compound & space group & system & functional & result \\
\hline
MoSi & Cmmm & - & PBE & E$_{form}$ 0.0 eV atom⁻¹ \\
WMoSe4 & - & sheet & PBE & E$_{vac}$ − E$_{CBM}$ 3.8 eV \\